Simulation summary

- Ti2FeIr in P4/mmm, tetragonal: r2SCAN bulk modulus B0 192 GPa
- CaYTi2O6 in Pc: r2SCAN+U bulk modulus B0 185 GPa
- Sc2ZrO5 in C2/c, monoclinic: r2SCAN volume 11.8 Å^3/atom
- Y3ScO6 in Pm, monoclinic: HSE06 calculated minimum vertical gap between the valence and conduction bands 5.39 eV, calculated band gap including spin-orbit coupling 5.38 eV
- SrCaMoO5 in P212121: r2SCAN magnetization M 0.00 μB per atom
- ZrRu2O6 in P63/mcm, hexagonal: r2SCAN volume 11.4 Å^3/atom
- zinc-blende CuCl in F-43m: r2SCAN ΔHf -0.55 eV atom⁻¹; vs expt.: formation enthalpy -137.2 kJ/mol
- InAsSe3 in Pmn21, orthorhombic, orbitals: As In Se: r2SCAN+rVV10 calculated ΔE (lowest direct gap − fundamental gap, free-standing 1L) 0.00 eV, ionisation energy of a free-standing layer 5.06 eV, vacuum-level shift from one side of a freestanding layer to the other 0.00 eV, calculated band gap increase from bulk to freestanding monolayer 0.24 eV, isolated-layer net areal moment density m/A 0 μB per nm²
- Al3CrO6 in P-31c, trigonal: r2SCAN+U ΔHf -3.09 eV atom⁻¹
- Mn3Co6Ge2P in Cmcm, orthorhombic: r2SCAN ρ_calc 8.38 g cm⁻³, E_compound − E_competing phases 82 meV atom⁻¹, cohesion energy 4.36 eV atom⁻¹, electronic density of states at the Fermi level N(EF) 0.26 per eV per atom
- L12 NiPt3 in Pm-3m, cubic: r2SCAN volume 14.3 Å^3/atom
- CuAl2Sn2P5 in C2: r2SCAN+rVV10 volume 21.5 Å^3/atom
- Ca3MoO5 in P-1, triclinic: r2SCAN calculated minimum vertical gap between the valence and conduction bands 0.47 eV
- Ge2S5 in Cm, monoclinic, spin-paired calculation: r2SCAN+rVV10 ρ_calc 3.03 g cm⁻³, cohesion energy 3.60 eV atom⁻¹
- Fe2Ga3Al5 in Pc: r2SCAN ρ_calc 5.07 g cm⁻³, E_compound − E_competing phases 118 meV atom⁻¹, cohesion energy 3.63 eV atom⁻¹, electronic density of states at the Fermi level N(EF) 0.09 per eV per atom
- TiGe3 in I4/mmm, tetragonal: r2SCAN volume 18.4 Å^3/atom
- Hf2N2S in P-3m1, trigonal: r2SCANh calculated minimum vertical gap between the valence and conduction bands 2.97 eV, calculated band gap including spin-orbit coupling 1.78 eV, ρ_calc 9.75 g cm⁻³, E_compound − E_competing phases 15 meV atom⁻¹
- Y2Re2O7 in Fd-3m, cubic: HSE06 calculated energy band gap 2.39 eV
- Be4ZrN4 in I4/m, (130) surface: r2SCAN E_surf 1.25 J m-2
- ZnVN2 in I-42d, tetragonal: r2SCAN ρ_calc 5.25 g cm⁻³, E_compound − E_competing phases 99 meV atom⁻¹, cohesion energy 4.62 eV atom⁻¹, electronic density of states at the Fermi level N(EF) 0.26 per eV per atom
- MoSe3 (molybdenum triselenide) in C2, monoclinic: r2SCAN+rVV10 ρ_calc 5.80 g cm⁻³, E_compound − E_competing phases 26 meV atom⁻¹, cohesion energy 4.07 eV atom⁻¹
- VSb3S6 in C2/m, monoclinic: r2SCAN+rVV10 (remark: the magnetic order is undecided) maximum on-site magnetic moment 1.72 μ_B, saturation magnetization 0.10 T, energy of the lowest non-ferromagnetic order relative to the ferromagnetic state 0.0 meV per magnetic atom
- KRu4O8 in I4/m, (110) surface: r2SCAN workfunction 3.60 eV
- BaIn2O4 in P63/mmc, hexagonal: r2SCANh ΔHf -2.00 eV atom⁻¹